Compound  Space group  Case  Theory  Remark  Result
orthorhombic BeSiP2  Amm2  -  r2SCAN meta-GGA  -  G_VRH 72.87 GPa; Hill Young's modulus E_H 174.3 GPa; Hill-averaged Poisson ratio 0.196; longitudinal sound speed in the polycrystalline material 8.850 km s⁻¹; transverse elastic wave velocity in the polycrystal 5.441 km s⁻¹
tetragonal K3MnCl5  I4/mcm  AFM, alternating (101) planes  DFT-LDA  doubtful: it includes the strain energy of another functional's geometry  energy referenced to the solution from a ferromagnetic initial guess -3.57 meV per Mn atom
TeAsI  Pm  Pm order with 67% unlike pairs  MACE-MPA-0+D3(BJ) (machine-learned potential)  doubtful  E − E(P21/m ordering) 114.7 meV per atom
monoclinic ordered Sr2Mg0.5Zn0.5Sb2  Cm  +1.5% (001) biaxial strain, out-of-plane dimension fixed  GGA-PBEsol  -  computed min. direct gap 0.712 eV
Co5Al  P-62m  +2% biaxial strain in the (0001) plane, other dimensions held  r2SCAN meta-GGA  -  net magnetic moment μ 1.4 μB/atom
rhombohedral KClF6  R-3m  -  DD-RSH-CAM  -  computed min. direct gap 7.314 eV
orthorhombic TiZr2N  Immm  -  MACE-MPA-0 (machine-learned potential)  -  ΔH_f -0.9 eV per atom
monoclinic ordered InGaS0.5Se2.5  Cm  -  rev-vdW-DF2  -  ΔH_f -0.5 eV per atom
rhombohedral Ba2AuN  R-3m  -  GGA-PBEsol  -  elastic stiffness constant C33 82.42 GPa; elastic stiffness constant C44 26.03 GPa; Hill-averaged Poisson ratio 0.312; longitudinal sound speed in the polycrystalline material 2.991 km s⁻¹; transverse elastic wave velocity in the polycrystal 1.563 km s⁻¹; Debye characteristic temperature from elastic data 173.9 K
rhombohedral Fe5Cu2Ni  R-3m  using the Ru5Cu2Ni cell parameters  r2SCAN meta-GGA  -  net magnetic moment μ 2.0 μB/atom
413 MAX phase Ti4AlN3  -  [1-100], [11-20] shear strain component = +3.6%  HISS  -  energy relative to the unstrained structure 7.877 meV per atom; stress in shear 6.314 GPa
tetragonal MnNi6Zn  P4/mmm  -  SevenNet-l3i5 (machine-learned potential)  -  volume 11 Å^3/atom
BiSbSe4  C2/m  -  RPA@r2SCAN  doubtful: it includes the strain energy of another functional's geometry  ΔH_f -0.1 eV per atom
IrRhZnAl  P-43m  -  rev-vdW-DF2  doubtful: it includes the strain energy of another functional's geometry  E − E(F-43m ordering) -7.149 meV per atom
tetragonal Co3GaAl2  P4/mmm  -  N12  -  DOS within ~0.4 eV of E_F 0.546 states/eV per atom
orthorhombic Pd2Pt4Ge3  Amm2  ε_[010] = -1%, uniaxial  optB86b-vdW  -  DOS within ~0.2 eV of E_F 0.237 states/eV per atom
trigonal ordered Hf0.5Zr0.5SiC2  P3m1  -  DFT-LDA  doubtful  electron band mass 0.66 m_0
C2P2O6S2  C2/c  at 6 GPa  r2SCAN+D3(BJ)  -  electron band mass 1.14 m_0
trigonal In5GaSb6  P3m1  -  r2SCAN+D4  doubtful: it includes the strain energy of another functional's geometry  ΔH_f -0.2 eV per atom
corundum-type Mg4Ta2O9  P-3c1  under 3 GPa  r2SCAN meta-GGA  -  electron band mass 1.26 m_0
tetragonal CsKOsO4  I-4  -  BLYP  -  ΔH_f -1.7 eV per atom
monoclinic Fe5Ni6Sn  C2/m  -  r2SCAN meta-GGA  -  mean Sn-site bond distance (CN = 12) 2.608 Å
orthorhombic vanadium monotelluride  Cmcm  under biaxial strain of +2% in the (001) plane  HSE12s  -  computed energy gap 0.4 eV
TaW2Pb  Ama2  -  HSE06 hybrid DFT  -  computed energy gap 0.0 eV